First-principles data

According to ωB97M(2)//PBE0-D3(BJ), the gas-phase reaction In(OtBu)3 + H2O → In(OH)(OtBu)2 + tBuOH (remark: not checked against measurements; the saddle lies below the separated products; the reactants first form a complex; the barrier from the reactants' complex may be much higher) has a ΔH^‡ at 298 K for one step, referenced to isolated reactants of -48.8 kJ/mol.
At the PBE0-D3(BJ)//ωB97X-D3(BJ) level, the gas-phase protolysis Ir(MeCp)(chd) + CH3OH → Ir(CH3O)(chd) + MeCpH (MeCpH: 1-methylcyclopentadiene, chd: 1,3-cyclohexadiene) (remark: the same calculation in ωB97M-V missed its lab check on activation energies; the saddle lies below the separated products) shows a 298 K activation enthalpy for the singlet channel measured from the separated-reactant asymptote of 130.3 kJ/mol.
At the PBE0-D3(BJ)//ωB97X-D3(BJ) level, the gas-phase reaction MoOF4 + SiH(OSiH3)3 → MoH(OSi(OSiH3)3)F4 (second reactant: a molecular model of a hydride; surface modeled: silica) (remark: not checked against measurements) shows a 298 K activation enthalpy for the singlet channel measured from the separated-reactant asymptote of 111.6 kJ/mol.
At the PBE0-D3(BJ) level, the gas-phase reaction B(NEtMe)3 + HF → BF(NEtMe)2 + HNEtMe (remark: not checked against measurements; the barrier from the reactants' complex may be much higher) shows a ΔH^‡ at 298 K for one step, referenced to isolated reactants of 44.9 kJ/mol and an entropic term ΔS‡ of the one-step barrier at 298 K and 1 bar, measured from separated reactants of -146 J/(mol K).